Simulation summary

[PBEsol] α-cristobalite SiO2(101) at a coverage of 4.9 NH2 nm⁻², band of the antisymmetric N-H stretch of NH2 bonded to Si (2 modes per cell) at the reacting site after the step N-H* + HfCl4 → N-HfCl3* + HCl, 1.6 nm² supercell (remark: such values missed their lab check in r2SCAN+rVV10; one of several forms of this termination; the product may have lower forms): harmonic wavenumber (intensity-weighted mean) = 3476 cm-1